DFT results

## ordered MgS0.5Se0.5 (#115)
PBEsol on HSE06 bands + SOC results
remark: doubtful
isotropic average of the electron mobility at T = 300 K: 238.8 cm²/Vs
300 K electron mobility parallel to the basal plane: 236.2 cm²/Vs
electron mobility parallel to c at 300 K: 244.0 cm²/Vs
μp at 300 K (isotropic average): 14.39 cm²/Vs
basal-plane hole mobility at 300 K: 16.99 cm²/Vs
hole mobility μh along [001] at 300 K: 9.198 cm²/Vs

## GaBNAs (#187), -0.5% (0001) biaxial strain
PBEsol on HSE06 bands + SOC results
isotropic average of the electron mobility at T = 300 K: 1464 cm²/Vs
average electron mobility in the strained plane at 300 K: 2089 cm²/Vs
300 K electron mobility, perpendicular to the plane of strain: 214.8 cm²/Vs
μp at 300 K (isotropic average): 688.1 cm²/Vs
mean in-plane hole mobility at 300 K (plane of strain): 989.0 cm²/Vs
mobility of holes along the normal to the strained plane at T = 300 K: 86.24 cm²/Vs

## ordered Ga0.5Al0.5BN2 (#8), -1.6% (100) biaxial strain
PBEsol on HSE06 bands + SOC results
isotropic average of the electron mobility at T = 300 K: 67.51 cm²/Vs
average electron mobility in the strained plane at 300 K: 83.39 cm²/Vs
300 K electron mobility, perpendicular to the plane of strain: 35.74 cm²/Vs
μp at 300 K (isotropic average): 76.06 cm²/Vs
mean in-plane hole mobility at 300 K (plane of strain): 100.6 cm²/Vs
mobility of holes along the normal to the strained plane at T = 300 K: 27.04 cm²/Vs

## B3PAsSb (#156), uniaxial [0001] strain of +1.6%
PBEsol on HSE06 bands + SOC results
isotropic average of the electron mobility at T = 300 K: 760.6 cm²/Vs
longitudinal electron mobility (parallel to stress, 300 K): 854.8 cm²/Vs
average electron mobility perpendicular to the stress at 300 K: 713.5 cm²/Vs
μp at 300 K (isotropic average): 2055 cm²/Vs
hole mobility parallel to the applied stress at 300 K: 645.9 cm²/Vs
mean transverse hole mobility μh (⊥ loading axis, T = 300 K): 2760 cm²/Vs

## InAl3N4 (P3m1)
PBEsol on HSE06 bands + SOC results
isotropic average of the electron mobility at T = 300 K: 500.3 cm²/Vs
300 K electron mobility parallel to the basal plane: 513.2 cm²/Vs
electron mobility parallel to c at 300 K: 474.5 cm²/Vs
average electron mobility in the strained plane at 300 K: 513.2 cm²/Vs
300 K electron mobility, perpendicular to the plane of strain: 474.5 cm²/Vs
μp at 300 K (isotropic average): 24.82 cm²/Vs

## TaPtAl (#216)
PBEsol on HSE06 bands + SOC results
isotropic average of the electron mobility at T = 300 K: 1028 cm²/Vs
longitudinal electron mobility (parallel to stress, 300 K): 1028 cm²/Vs
average electron mobility perpendicular to the stress at 300 K: 1028 cm²/Vs
μp at 300 K (isotropic average): 272.1 cm²/Vs
hole mobility parallel to the applied stress at 300 K: 272.1 cm²/Vs
mean transverse hole mobility μh (⊥ loading axis, T = 300 K): 272.1 cm²/Vs

## LiYS2 (P4/mmm)
PBEsol on HSE06 bands + SOC results
isotropic average of the electron mobility at T = 300 K: 52.56 cm²/Vs
300 K electron mobility parallel to the basal plane: 73.82 cm²/Vs
electron mobility parallel to c at 300 K: 10.04 cm²/Vs

## ordered In0.25Ga0.25Al0.5N (#160)
PBEsol on HSE06 bands + SOC results
isotropic average of the electron mobility at T = 300 K: 807.5 cm²/Vs
300 K electron mobility parallel to the basal plane: 755.0 cm²/Vs
electron mobility parallel to c at 300 K: 912.5 cm²/Vs
μp at 300 K (isotropic average): 23.05 cm²/Vs
basal-plane hole mobility at 300 K: 34.55 cm²/Vs
hole mobility μh along [001] at 300 K: 0.060 cm²/Vs

## B1 calcium selenide
PBEsol on HSE06 bands + SOC results
isotropic average of the electron mobility at T = 300 K: 67.22 cm²/Vs
longitudinal electron mobility (parallel to stress, 300 K): 67.22 cm²/Vs
average electron mobility perpendicular to the stress at 300 K: 67.22 cm²/Vs
μp at 300 K (isotropic average): 39.38 cm²/Vs
hole mobility parallel to the applied stress at 300 K: 39.38 cm²/Vs
mean transverse hole mobility μh (⊥ loading axis, T = 300 K): 39.38 cm²/Vs

## Ga2AlP3 (#119), +2% (001) biaxial strain
PBEsol on HSE06 bands + SOC results
isotropic average of the electron mobility at T = 300 K: 348.1 cm²/Vs
average electron mobility in the strained plane at 300 K: 478.1 cm²/Vs
300 K electron mobility, perpendicular to the plane of strain: 88.10 cm²/Vs
μp at 300 K (isotropic average): 375.2 cm²/Vs
mean in-plane hole mobility at 300 K (plane of strain): 314.0 cm²/Vs
mobility of holes along the normal to the strained plane at T = 300 K: 497.6 cm²/Vs

## zinc-blende Si0.5Ge0.5, at p = 4.5 GPa
PBEsol on HSE06 bands + SOC results
isotropic average of the electron mobility at T = 300 K: 999.1 cm²/Vs
μp at 300 K (isotropic average): 1502 cm²/Vs

## AgAlSiS4 (#82)
PBEsol on HSE06 bands + SOC results
isotropic average of the electron mobility at T = 300 K: 155.6 cm²/Vs
300 K electron mobility parallel to the basal plane: 169.3 cm²/Vs
electron mobility parallel to c at 300 K: 128.0 cm²/Vs

## zinc-blende magnesium telluride
PBEsol on HSE06 bands + SOC results
isotropic average of the electron mobility at T = 300 K: 435.8 cm²/Vs
μp at 300 K (isotropic average): 30.52 cm²/Vs

## Al2NP (Cm), -3% uniaxial strain along [100]
PBEsol on HSE06 bands + SOC results
isotropic average of the electron mobility at T = 300 K: 484.6 cm²/Vs
longitudinal electron mobility (parallel to stress, 300 K): 364.9 cm²/Vs
average electron mobility perpendicular to the stress at 300 K: 544.4 cm²/Vs
μp at 300 K (isotropic average): 100.6 cm²/Vs
hole mobility parallel to the applied stress at 300 K: 48.36 cm²/Vs
mean transverse hole mobility μh (⊥ loading axis, T = 300 K): 126.7 cm²/Vs

## Y3AlN4 (R-3m)
PBEsol on HSE06 bands + SOC results
isotropic average of the electron mobility at T = 300 K: 442.9 cm²/Vs
300 K electron mobility parallel to the basal plane: 452.0 cm²/Vs
electron mobility parallel to c at 300 K: 424.6 cm²/Vs
hole mobility μh along [001] at 300 K: 340.2 cm²/Vs

## ordered Ga0.5Al0.5P (#160), +0.75% (0001) biaxial strain
PBEsol on HSE06 bands + SOC results
isotropic average of the electron mobility at T = 300 K: 299.9 cm²/Vs
average electron mobility in the strained plane at 300 K: 304.2 cm²/Vs
300 K electron mobility, perpendicular to the plane of strain: 291.1 cm²/Vs
mean in-plane hole mobility at 300 K (plane of strain): 90.70 cm²/Vs

## Sc2AlN3 (#164), -1% (0001) biaxial strain
PBEsol on HSE06 bands + SOC results
isotropic average of the electron mobility at T = 300 K: 706.6 cm²/Vs
average electron mobility in the strained plane at 300 K: 721.4 cm²/Vs
300 K electron mobility, perpendicular to the plane of strain: 677.0 cm²/Vs
μp at 300 K (isotropic average): 442.3 cm²/Vs
mean in-plane hole mobility at 300 K (plane of strain): 290.9 cm²/Vs
mobility of holes along the normal to the strained plane at T = 300 K: 745.0 cm²/Vs

## ordered Cd0.5Zn0.5Te (#160), strained +4.5% in shear between [1-100] and [0001]
PBEsol on HSE06 bands + SOC results
isotropic average of the electron mobility at T = 300 K: 1042 cm²/Vs
μp at 300 K (isotropic average): 146.1 cm²/Vs

## RbScTe2 (#166)
PBEsol on HSE06 bands + SOC results
isotropic average of the electron mobility at T = 300 K: 28.10 cm²/Vs
300 K electron mobility parallel to the basal plane: 32.50 cm²/Vs
electron mobility parallel to c at 300 K: 19.30 cm²/Vs
μp at 300 K (isotropic average): 80.05 cm²/Vs
basal-plane hole mobility at 300 K: 111.6 cm²/Vs
hole mobility μh along [001] at 300 K: 16.87 cm²/Vs

## BaInAs (#156)
PBEsol on HSE06 bands + SOC results
isotropic average of the electron mobility at T = 300 K: 64.56 cm²/Vs
300 K electron mobility parallel to the basal plane: 75.44 cm²/Vs
electron mobility parallel to c at 300 K: 42.80 cm²/Vs
μp at 300 K (isotropic average): 204.6 cm²/Vs
basal-plane hole mobility at 300 K: 190.4 cm²/Vs
hole mobility μh along [001] at 300 K: 232.9 cm²/Vs

## ScInAl2N4 (P-4m2), at 5 GPa
PBEsol on HSE06 bands + SOC results
isotropic average of the electron mobility at T = 300 K: 664.5 cm²/Vs
300 K electron mobility parallel to the basal plane: 648.9 cm²/Vs
electron mobility parallel to c at 300 K: 695.8 cm²/Vs
μp at 300 K (isotropic average): 33.73 cm²/Vs
basal-plane hole mobility at 300 K: 38.63 cm²/Vs
hole mobility μh along [001] at 300 K: 23.92 cm²/Vs

## ordered Sn0.125Si0.875 (#8)
PBEsol on HSE06 bands + SOC results
isotropic average of the electron mobility at T = 300 K: 1034 cm²/Vs
μp at 300 K (isotropic average): 1651 cm²/Vs

## ScNaS2 (#166)
PBEsol on HSE06 bands + SOC results
isotropic average of the electron mobility at T = 300 K: 36.64 cm²/Vs
300 K electron mobility parallel to the basal plane: 41.99 cm²/Vs
electron mobility parallel to c at 300 K: 25.95 cm²/Vs
μp at 300 K (isotropic average): 33.02 cm²/Vs
basal-plane hole mobility at 300 K: 45.88 cm²/Vs
hole mobility μh along [001] at 300 K: 7.291 cm²/Vs

## 1T-HfS2 (P-3m1), +1.5% uniaxial strain along [11-20]
PBEsol on HSE06 bands + SOC results
remark: doubtful
isotropic average of the electron mobility at T = 300 K: 26.24 cm²/Vs
longitudinal electron mobility (parallel to stress, 300 K): 26.20 cm²/Vs
average electron mobility perpendicular to the stress at 300 K: 26.26 cm²/Vs
μp at 300 K (isotropic average): 21.40 cm²/Vs
hole mobility parallel to the applied stress at 300 K: 9.283 cm²/Vs
mean transverse hole mobility μh (⊥ loading axis, T = 300 K): 27.46 cm²/Vs